Computed values

amorphous InGaZnO4 (cooled at 270 K/ps), In atom (bonded to 5 O; 3.19 Å from the defect) at interstitial H (charge -1; as a hydroxyl; nearest metals Zn at 2.5 Å, In at 2.5 Å, In at 2.7 Å, Zn at 2.7 Å and Zn at 2.8 Å) by LAK on r2SCAN geometries (remark: such values missed their lab check, which had only other elements; a learned potential made the glass; the structure isn't a minimum in HSE06; it may ionize in a larger cell; metals trap two of the electrons, and in HSE06 such forms are almost never as stable as charge +1; includes a lasting rearrangement of the glass) → ¹¹⁵In nuclear quadrupole coupling constant (C_Q) 291 MHz